Compound & Symmetry & Case & Functional & Work function [eV] \\
\hline
Ta$_{5}$Nb$_{4}$Fe(001) surface & No. 123 & terminated by Ta over Nb, Ta, Nb and Ta & r²SCAN & 3.73 \\
DyNi2P2 & I4/mmm & (101) surface, ending in P over Ni & r²SCAN & 4.95 \\
Ni$_{3}$In$_{2}$S$_{2}$ shandite(10$\bar{1}$1) surface & - & terminated by half a plane of NiIn over S & r²SCAN & 4.73 \\
A15 V3Pt & Pm-3n & (110) surface, ending in V over V and Pt & r²SCAN & 3.98 \\
Sr$_{4}$Mg$_{3}$Ag(001) surface & No. 123 & terminated by half a plane of Ag over Sr & r²SCAN & 3.31 \\
U$_{4}$Tc$_{7}$Si$_{6}$(100) surface & No. 229 & terminated by Si over U$_{4}$Tc$_{2}$ & r²SCAN & 3.74 \\
La$_{4}$AsP$_{3}$(010) surface & No. 65 & terminated by La$_{2}$P$_{2}$ over La$_{2}$AsP & r2SCAN+rVV10 & 3.77 \\
NbRh(100) surface & No. 123 & terminated by Rh over Nb & r²SCAN & 4.14 \\
Y4C7 & P21/c & (010) surface, ending in Y over Y and C & r²SCAN & 3.51 \\
cuprostibite (dicopper antimonide) & - & (100) slab, terminated by Cu$_{2}$Sb over Cu$_{2}$Sb & r²SCAN & 4.67 \\
TiTaGaC(10$\bar{1}$1) surface & No. 186 & terminated by Ta over C & r²SCAN & 3.81 \\
Zr$_{4}$Ir$_{2}$N(100) surface & No. 227 & terminated by half a plane of Zr over Zr & r²SCAN & 3.18 \\
BaAu$_{5}$(10$\bar{1}$0) surface & No. 191 & terminated by half a plane of Au over BaAu & r²SCAN & 3.48 \\
Cu$_{3}$AsSeS$_{3}$(110) surface & No. 8 & terminated by Cu over S and Cu & r²SCAN & 4.44 \\
Mn$_{3}$O(PO$_{4}$)$_{3}$(001) surface & No. 11 & terminated by half a plane of O over O, P, MnO$_{2}$, OP, 3 O, O, 2 Mn, O, 3 O, OP, MnO$_{2}$, P, O, 2 O, O, 2 O, Mn, P, P, Mn, 2 O, O, 2 O, O, P, MnO$_{2}$, OP, 3 O, O, 2 Mn, O, 3 O, OP, MnO$_{2}$, P, O, 2 O and O & r²SCAN & 8.48 \\
Ca$_{2}$NiSn$_{6}$(100) surface & No. 38 & terminated by half a plane of Ca$_{2}$Sn$_{2}$ over NiSn$_{4}$ & r²SCAN & 2.99 \\
Pt$_{4}$AlSi$_{3}$(011) surface & No. 6 & terminated by 2 Si over 2 Pt & r²SCAN & 4.90 \\
MgCd & Pmma & (101) surface, ending in Cd over Mg & r²SCAN & 4.05 \\
BiMn7O12 & Im-3 & (100) surface, ending in half a plane of O over 2 O and 4 Mn & r²SCAN & 4.63 \\
copper aluminate spinel(100) surface & - & terminated by Cu over 2 O & r²SCAN & 5.52 \\
Sr$_{2}$MgRhO$_{6}$(001) surface & No. 87 & terminated by MgRhO$_{4}$ over Sr$_{2}$O$_{2}$ & r²SCAN & 5.46 \\
Hf$_{3}$Si$_{2}$(110) surface & No. 127 & terminated by Si over Hf$_{2}$Si$_{2}$ & r²SCAN & 4.57 \\
YZrSb(101) surface & No. 139 & terminated by half a plane of Y over Zr & r2SCAN+rVV10 & 3.29 \\
LaRhSi$_{2}$(110) surface & No. 63 & terminated by La over Si & r²SCAN & 2.88 \\
MgPdSi & P21/c & (001) surface, ending in Pd over Mg & r²SCAN & 4.09 \\
Ge5Te4Se & I4/mmm & (107) surface, ending in half a plane of Se over Ge & r2SCAN+rVV10 & 4.50 \\
ZrFe$_{2}$Zn$_{20}$(111) surface & No. 227 & terminated by 3 Zn over 3 Zn and 6 Zn & r²SCAN & 4.28 \\
LaPdAl$_{2}$(001) surface & No. 63 & terminated by Al over LaPd & r²SCAN & 3.89 \\
Ni$_{3}$Pt$_{4}$(10$\bar{1}$1) surface & No. 146 & terminated by Ni over Pt, Ni and Pt & r²SCAN & 4.80 \\
UPtGe(101) surface & No. 44 & terminated by half a plane of Pt over U & r²SCAN & 3.90 \\
ZnInGeAs$_{3}$(100) surface & No. 8 & terminated by InAs over Ge & r2SCAN+rVV10 & 3.91 \\
Nb2Ir2InSb & I-42d & (001) surface, ending in half a plane of Ir over Nb2InSb & r²SCAN & 4.14 \\